Ba2V2O7 (C2/m, monoclinic) by DFT-r2SCAN => hydrostatic bulk modulus 40.8 GPa
CaY2Rh2 (P4/mbm, tetragonal) by DFT-r2SCAN => resistivity times mean free path along worst axis 26.9 ×10⁻¹⁶ Ω m²
EuCrTeO6 (P-31c, trigonal) by DFT-r2SCAN => field gradient Vzz (Cr) 0.40 ×10²¹ V/m², field gradient's asymmetry (Cr) 0.04, quadrupole coupling size (Cr) 1.43 MHz, highest NQR line (Cr) 0.717 MHz, field gradient Vzz (Te) 3.02 ×10²¹ V/m², field gradient's asymmetry (Te) 0.04
Y4PtGe8 (Pmm2) by DFT-r2SCAN => electrons per atom (filled shells, Ge 4p) 2.8, band centre from the Fermi level (filled shells, Ge 4p) -2.87 eV
Ta5Nb4Pt (P4/mmm, tetragonal) by DFT-r2SCAN => states at the Fermi level 1.04 per eV per atom
YPd15In4 (P4/mmm) by DFT-r2SCAN => volume 16.2 Å³ per atom
BaGdAgSe2S (Cmcm, orthorhombic), Gd-155 Moessbauer spectrometry by r²SCAN+rVV10 => isomer shift against a source in SmPd3 (Gd) 0.56 mm/s, quadrupole coupling (Gd) 2.03 mm/s, field gradient Vzz (Gd) 4.62 ×10²¹ V/m², field gradient's asymmetry (Gd) 0.42
Ca2Ir2ZnAl (Ibam, orthorhombic) by DFT-r2SCAN => states at the Fermi level 0.27 per eV per atom
Co3Sn5Ge (C2/m) by DFT-r2SCAN => field gradient Vzz (Ge) 22.6 ×10²¹ V/m², field gradient's asymmetry (Ge) 0.98, quadrupole coupling size (Ge) 107 MHz, highest NQR line (Ge) 16.4 MHz
Mn2FeTaO6 (R3, rhombohedral) by r²SCAN+U => gap slope with pressure -0.2 meV/GPa, calculated gap slope with log volume 0.04 eV, calculated least direct gap slope with log volume 0.16 eV, log moment slope with log volume 0.09, hydrostatic bulk modulus 180 GPa
Sc3NiCu2 (Cmmm, orthorhombic) by DFT-r2SCAN => elastic constant (C44) 48.1 GPa, elastic constant (C55) 48.2 GPa, elastic constant (C66) 42.5 GPa
Sr3Au4Sn2 (C2/m, monoclinic) by DFT-r2SCAN => absorption of a small sphere in water (400 to 700 nm) 25 μm²/μm³, absorption of a small sphere in water (700 to 1350 nm) 6.8 μm²/μm³